Simulation summary

Pd2NiAl in I4/mmm / DFT (r2SCAN) / width of the hyperbolic region 0.00 eV / avg. Im ε_inter for λ from 800 to 2500 nm 43
TlLuBeS3 (thallium lutetium beryllium sulfide) in Cmcm / r2SCAN shifted to the HSE06 gap / n∞ 2.40 / optical dielectric constant 5.77 / index of refraction at 589 nm 2.53 / double refraction at long wavelengths 0.053 / refractive-index anisotropy at 589 nm 0.065 / Abbe number 15
Nb5In intermetallic in Cmmm / DFT (r2SCAN) / mean atoms-in-molecules (AIM) charge on Nb 0.14 e / mean atoms-in-molecules (AIM) charge on In -0.71 e
C13H14N2O3S in P-1 / r2SCAN+rVV10 / mean atomic volume 9.1 Å^3/atom